Calculated properties

Formula	Case	Functional	Remark	Relative enthalpy ΔH vs. the Cmce polymorph [meV per atom]
rhombohedral arsenic	pressure: 2 GPa, input structure: R-3m	PBE+rVV10L	doubtful: it includes the strain energy of another functional's geometry	-46.86